Computed values

Compound  System  Method  Remark  Result
the aqueous oxidation of the Si-H bond of SiH2(SiH3)-H (a cluster model of silicon) by peracetic acid with HF  3 further explicit waters, etchant at 1 mol/L, its parts already together, one-step oxidation  ωB97M-V/SMD//B3LYP-D4  this method missed its lab check; the change with temperature is unreliable  free energy of activation ΔG_act (80 °C, max. rise from reactants or any prior minimum) 148.4 kJ/mol; log10 of the Eyring rate constant per bond (s⁻¹) at 80 °C and 1 M preassociated etchant -9.1
cleavage of the Ta–O bond by the oxygen atom of NH₂OH in a TaO(OH)₂-OTaO(OH)₂ cluster representing Ta₂O₅ in water  3 further explicit waters, etchant at 1 mol/L, a path on which the metal first binds the new group  ωB97M-V/SMD//B3LYP-D4  this method missed its lab check; the change with temperature is unreliable; the metal has fewer neighbors than in many solids, so may react far more easily than its film; the metal may hold too few waters; ωB97M-V's barriers on metals are below measured ones; forms with a further bridge, which can be much lower, were left out  free energy of activation ΔG_act (80 °C, max. rise from reactants or any prior minimum) 64.0 kJ/mol; base-10 logarithm of the per-bond Eyring rate in s⁻¹ at 80 °C and an etchant concentration of 1 mol L⁻¹ 3.4
cleavage of the Si–Si bond in the Si cluster model Si(SiH₃)(OH)₂-SiH₃ by HF in water  no further explicit waters, etchant at 1 mol/L, direct path with no adduct  ωB97M-V/SMD//B3LYP-D4  this method missed its lab check; the change with temperature is unreliable  free energy of activation ΔG_act (80 °C, max. rise from reactants or any prior minimum) 158.8 kJ/mol; base-10 logarithm of the per-bond Eyring rate in s⁻¹ at 80 °C and an etchant concentration of 1 mol L⁻¹ -10.6
Si-Si bond oxidation by CH3CO3H with HF in aqueous solution, SiH(OH)₂-SiH₃ cluster model of silicon  3 further explicit waters, etchant at 1 mol/L, its parts already together, multistep oxidation  ωB97M-V/SMD//B3LYP-D4  this method missed its lab check; the change with temperature is unreliable  free energy of activation ΔG_act (80 °C, max. rise from reactants or any prior minimum) 79.6 kJ/mol; log10 of the Eyring rate constant per bond (s⁻¹) at 80 °C and 1 M preassociated etchant 1.1
the aqueous cleavage of the Si-O bond of Si(OSiH3)3-OSiH3 (a cluster model of SiO2) by HO2⁻ (keeping its O-O bond)  3 further explicit waters, etchant at 1 mol/L, associative path  ωB97M-V/SMD//B3LYP-D4  this method missed its lab check; the change with temperature is unreliable  free energy of activation ΔG_act (80 °C, max. rise from reactants or any prior minimum) 68.9 kJ/mol; base-10 logarithm of the per-bond Eyring rate in s⁻¹ at 80 °C and an etchant concentration of 1 mol L⁻¹ 2.7
rupture of the Si-N bond of Si(NH₂)₂(OH)-N(SiH₃)₂ (cluster model of silicon nitride) in aqueous solution by the anion HO₂⁻ with its O-O bond kept  3 further explicit waters, etchant at 1 mol/L, associative path  ωB97M-V/SMD//B3LYP-D4  this method missed its lab check; the change with temperature is unreliable; ωB97M-V's Si-N barriers are far below those from measured etch rates  free energy of activation ΔG_act (80 °C, max. rise from reactants or any prior minimum) 66.4 kJ/mol; base-10 logarithm of the per-bond Eyring rate in s⁻¹ at 80 °C and an etchant concentration of 1 mol L⁻¹ 3.0
H₃O⁺-mediated Ge–O bond hydrolysis in Ge(OH)₃–OGe(OH)₃ (GeO₂ cluster model) in aqueous solution  1 further explicit water, etchant at 1 mol/L, associative path  ωB97M-V/SMD//B3LYP-D4  this method missed its lab check; the change with temperature is unreliable; with so few waters the barrier may be far off  free energy of activation ΔG_act (80 °C, max. rise from reactants or any prior minimum) 60.2 kJ/mol; base-10 logarithm of the per-bond Eyring rate in s⁻¹ at 80 °C and an etchant concentration of 1 mol L⁻¹ 4.0; free energy of activation ΔG_act (160 °C, max. rise from reactants or any prior minimum) 74.3 kJ/mol; base-10 logarithm of the per-bond Eyring rate in s⁻¹ at 160 °C and an etchant concentration of 1 mol L⁻¹ 4.0
aqueous cleavage of the Si-H bond of Si-H on the dimer of a nine-atom cage cut from Si(100) and capped with H (a cluster model of silicon) by F⁻ with NH4⁺  3 further explicit waters, etchant at 1 mol/L, its parts already together, associative path  ωB97M-V/SMD//B3LYP-D4  this method missed its lab check; the change with temperature is unreliable  free energy of activation ΔG_act (80 °C, max. rise from reactants or any prior minimum) 130.7 kJ/mol; log10 of the Eyring rate constant per bond (s⁻¹) at 80 °C and 1 M preassociated etchant -6.5
water attack on cluster-modeled ZrO₂ (Zr(OH)₃-OZr(OH)₃) with Zr-O bond rupture in aqueous solution  no further explicit waters, etchant at 1 mol/L, hydrolysis  ωB97M-V/SMD//B3LYP-D4  this method missed its lab check; the change with temperature is unreliable; the metal has fewer neighbors than in many solids, so may react far more easily than its film; the metal may hold too few waters; ωB97M-V's barriers on metals are below measured ones; forms with a further bridge, which can be much lower, were left out  free energy of activation ΔG_act (80 °C, max. rise from reactants or any prior minimum) 55.7 kJ/mol; log10 of the Eyring rate constant per bond (s⁻¹) in pure water at 80 °C 4.6; free energy of activation ΔG_act (160 °C, max. rise from reactants or any prior minimum) 57.8 kJ/mol; log10 of the Eyring rate constant per bond (s⁻¹) in pure water at 160 °C 6.0
aqueous-phase scission of the Si-N linkage of the cluster Si(NH₂)₃-N(SiH₃)₂ (model for Si3N4) by H₂O₂, keeping the O-O bond of H₂O₂ unbroken  3 further explicit waters, etchant at 1 mol/L, associative path  ωB97M-V/SMD//B3LYP-D4  this method missed its lab check; the change with temperature is unreliable; probably overstates the barrier, as another protonated group would leave first; rough, as its top isn't a saddle; ωB97M-V's Si-N barriers are far below those from measured etch rates  ΔG‡ at 80 °C (maximum rise in G from the reactants or any prior on- or off-path minimum) 78.8 kJ/mol; base-10 logarithm of the per-bond Eyring rate in s⁻¹ at 80 °C and an etchant concentration of 1 mol L⁻¹ 1.2
Si-Si bond oxidation by CH3CO3H with HF in aqueous solution, SiH(SiH₃)(OH)-SiH₃ cluster model of silicon  3 further explicit waters, etchant at 1 mol/L, its parts already together, multistep oxidation  ωB97M-V/SMD//B3LYP-D4  this method missed its lab check; the change with temperature is unreliable  free energy of activation ΔG_act (80 °C, max. rise from reactants or any prior minimum) 93.5 kJ/mol; log10 of the Eyring rate constant per bond (s⁻¹) at 80 °C and 1 M preassociated etchant -1.0
aqueous Si-C bond cleavage of SiF₃-CH=CH₂ by HF₂⁻ (cluster model of an as-deposited or plasma-treated low-k film)  3 further explicit waters, etchant at 1 mol/L, associative path  ωB97M-V/SMD//B3LYP-D4  this method missed its lab check; the change with temperature is unreliable  free energy of activation ΔG_act (80 °C, max. rise from reactants or any prior minimum) 86.8 kJ/mol; base-10 logarithm of the per-bond Eyring rate in s⁻¹ at 80 °C and an etchant concentration of 1 mol L⁻¹ 0.0
the aqueous cleavage of the Si-N bond of Si(OH)3-NHSiH3 (a cluster model of silicon nitride) by OH⁻  no further explicit waters, etchant at 1 mol/L, associative path  ωB97M-V/SMD//B3LYP-D4  this method missed its lab check; the change with temperature is unreliable; with so few waters the barrier may be far off; ωB97M-V's Si-N barriers are far below those from measured etch rates  free energy of activation ΔG_act (80 °C, max. rise from reactants or any prior minimum) 71.7 kJ/mol; base-10 logarithm of the per-bond Eyring rate in s⁻¹ at 80 °C and an etchant concentration of 1 mol L⁻¹ 2.3
rupture of the Si-N bond of Si(OH)F₂-NHSiH₃ (cluster model of silicon nitride) in aqueous solution by the anion HO₂⁻ with its O-O bond kept  3 further explicit waters, etchant at 1 mol/L, associative path  ωB97M-V/SMD//B3LYP-D4  this method missed its lab check; the change with temperature is unreliable; a deeper minimum may come first, from which it would be higher; ωB97M-V's Si-N barriers are far below those from measured etch rates  free energy of activation ΔG_act (80 °C, max. rise from reactants or any prior minimum) 45.3 kJ/mol; base-10 logarithm of the per-bond Eyring rate in s⁻¹ at 80 °C and an etchant concentration of 1 mol L⁻¹ 6.2
aqueous cleavage of the Si-O bond of SiF-O at a corner of the prism Si6O9, on the edge between its two triangles, whose other corners bear H (a cluster model of SiO2) by acid hydrolysis with H3O⁺  3 further explicit waters, etchant at 1 mol/L, associative path  ωB97M-V/SMD//B3LYP-D4  this method missed its lab check; the change with temperature is unreliable; a structure keeps a stray imaginary mode; probably too high, as the hydronium must stay beside the bond  free energy of activation ΔG_act (80 °C, max. rise from reactants or any prior minimum) 113.5 kJ/mol; base-10 logarithm of the per-bond Eyring rate in s⁻¹ at 80 °C and an etchant concentration of 1 mol L⁻¹ -3.9; free energy of activation ΔG_act (160 °C, max. rise from reactants or any prior minimum) 130.1 kJ/mol; base-10 logarithm of the per-bond Eyring rate in s⁻¹ at 160 °C and an etchant concentration of 1 mol L⁻¹ -2.7
aqueous oxidation of the Ge-H bond of GeH2(GeH3)-H (a cluster model of germanium) by peracetic acid with HF  3 further explicit waters, etchant at 1 mol/L, its parts already together, one-step oxidation  ωB97M-V/SMD//B3LYP-D4  this method missed its lab check; the change with temperature is unreliable; B3LYP-D4 and ωB97M-V disagree, so the saddle may be misplaced; probably too high, as this functional overestimates saddles with a long O-O bond; ωB97M-V's barriers for Ge and SiGe are far above those from measured etch rates  free energy of activation ΔG_act (80 °C, max. rise from reactants or any prior minimum) 140.1 kJ/mol; log10 of the Eyring rate constant per bond (s⁻¹) at 80 °C and 1 M preassociated etchant -7.9
aqueous cleavage of the Si-O bond of Si(OH)3-OB(OH)3⁻ (a cluster model of borosilicate glass) by OH⁻ with N(CH3)4⁺  3 further explicit waters, etchant at 1 mol/L, its parts already together, associative path  ωB97M-V/SMD//B3LYP-D4  this method missed its lab check; the change with temperature is unreliable  free energy of activation ΔG_act (80 °C, max. rise from reactants or any prior minimum) 65.6 kJ/mol; log10 of the Eyring rate constant per bond (s⁻¹) at 80 °C and 1 M preassociated etchant 3.2
water attack on cluster-modeled InN (In(OH)₂(H₂O)-NHIn(OH)₂(H₂O)) with In-N bond rupture in aqueous solution  3 further explicit waters, in pure water, hydrolysis  ωB97M-V/SMD//B3LYP-D4  this method missed its lab check; the change with temperature is unreliable; the metal has fewer neighbors than in many solids, so may react far more easily than its film; the metal may hold too few waters; ωB97M-V's barriers on metals are below measured ones; forms with a further bridge, which can be much lower, were left out  free energy of activation ΔG_act (80 °C, max. rise from reactants or any prior minimum) 57.6 kJ/mol; log10 of the Eyring rate constant per bond (s⁻¹) in pure water at 80 °C 4.4; free energy of activation ΔG_act (160 °C, max. rise from reactants or any prior minimum) 59.6 kJ/mol
the aqueous cleavage of the Si-O bond of SiH(GeH3)2-OH (a cluster model of SiGe) by HF2⁻  3 further explicit waters, etchant at 1 mol/L, associative path  ωB97M-V/SMD//B3LYP-D4  this method missed its lab check; the change with temperature is unreliable  free energy of activation ΔG_act (80 °C, max. rise from reactants or any prior minimum) 63.2 kJ/mol; base-10 logarithm of the per-bond Eyring rate in s⁻¹ at 80 °C and an etchant concentration of 1 mol L⁻¹ 3.5
reaction of the HF₂⁻ anion with InCl₂(H₂O)–NHIn(OH)₂(H₂O) (model compound for InN) that cleaves the In–N linkage in water  3 further explicit waters, etchant at 1 mol/L, a path on which the metal first binds the new group  ωB97M-V/SMD//B3LYP-D4  this method missed its lab check; the change with temperature is unreliable; the metal has fewer neighbors than in many solids, so may react far more easily than its film; the metal may hold too few waters; ωB97M-V's barriers on metals are below measured ones; forms with a further bridge, which can be much lower, were left out  ΔG‡ at 80 °C (maximum rise in G from the reactants or any prior on- or off-path minimum) 70.7 kJ/mol; base-10 logarithm of the per-bond Eyring rate in s⁻¹ at 80 °C and an etchant concentration of 1 mol L⁻¹ 2.4
Si(CH₃)(OH)₂-NHSiH₃ + NH₄⁺/F⁻ (aqueous Si–N cleavage, SiCN cluster model)  3 further explicit waters, etchant at 1 mol/L, its parts already together, associative path  ωB97M-V/SMD//B3LYP-D4  this method missed its lab check; the change with temperature is unreliable; ωB97M-V's Si-N barriers are far below those from measured etch rates  free energy of activation ΔG_act (80 °C, max. rise from reactants or any prior minimum) 71.3 kJ/mol; log10 of the Eyring rate constant per bond (s⁻¹) at 80 °C and 1 M preassociated etchant 2.3
the aqueous oxidation of the Si-Si bond of SiH(OH)2-SiH3 (a cluster model of silicon) by ClO⁻  3 further explicit waters, etchant at 1 mol/L, multistep oxidation  ωB97M-V/SMD//B3LYP-D4  this method missed its lab check; the change with temperature is unreliable; only the oxidant's O transfer was searched, and its Cl transfer may be much faster  free energy of activation ΔG_act (80 °C, max. rise from reactants or any prior minimum) 45.9 kJ/mol; base-10 logarithm of the per-bond Eyring rate in s⁻¹ at 80 °C and an etchant concentration of 1 mol L⁻¹ 6.1
Si-H bond of Si(OSiH₃)₂(SiH₃)-H, a cluster model of silicon's native oxide, cleaved in water by OH⁻ with N(CH₃)₄⁺  3 further explicit waters, etchant at 1 mol/L, its parts already together, associative path  ωB97M-V/SMD//B3LYP-D4  this method missed its lab check; the change with temperature is unreliable  free energy of activation ΔG_act (80 °C, max. rise from reactants or any prior minimum) 43.5 kJ/mol; log10 of the Eyring rate constant per bond (s⁻¹) at 80 °C and 1 M preassociated etchant 6.4
reaction of the HF₂⁻ anion with SiF₃–OSi(OH)₃ (model compound for SiO₂) that cleaves the Si–O linkage in water  4 further explicit waters, etchant at 1 mol/L, associative path  ωB97M-V/SMD//B3LYP-D4  this method missed its lab check; the change with temperature is unreliable  free energy of activation ΔG_act (80 °C, max. rise from reactants or any prior minimum) 22.3 kJ/mol; base-10 logarithm of the per-bond Eyring rate in s⁻¹ at 80 °C and an etchant concentration of 1 mol L⁻¹ 9.6